Calculated properties

indium gallium sulfide (InGa2S4) (space group Pm, #6) was studied in rev-vdW-DF2, where its formation enthalpy equals -0.64 eV atom⁻¹. Within r2SCAN+rVV10, monoclinic In2Ge2O7 is found to have a theoretical widest gap in the density of states around EF of 2.768 eV and a theoretical E_LUMO − E_HOMO of 2.768 eV. In the lab, it shows a band gap of 4.43 eV. intermetallic Cr4Ru8Be3Sn (space group Pm-3m, #221) was studied in PBEsol, where its N(E) within ~0.4 eV of EF equals 0.788 states/eV per atom, its spin polarisation near the Fermi level equals 43.47 %, its largest local magnetic moment (spin contribution) equals 1.031 μ_B, its MAE per atom (> 0 for easy axis) equals 0.000 meV atom⁻¹, its uniaxial magnetocrystalline anisotropy constant Ku (positive for easy axis) equals 0.000 MJ/m³ and its orbital part of the moment on the most strongly magnetic element equals 0.005 μ_B. Within LDA, the intermetallic YNi2CuGa4 (11-20) surface (space group R-3m, #166) (d_slab = 10.1 Å) is found to have a N(E) within ~0.2 eV of EF of 0.457 states/eV per atom.